- Cu3RhAl4 (Im-3m): PET-OMat-S (machine-learned potential) (remark: doubtful: the cell and its end members may not have kept one structure) energy of mixing from RhAl and CuAl in the Pm-3m structure -39.23 meV/atom